Computed values

Compound & Space group & Theory & ΔE$_{f}$ [eV per atom] \\
\hline
WTiS$_{2}$Se$_{2}$ & P3m1 & r2SCAN+D3(BJ) & -1.02 \\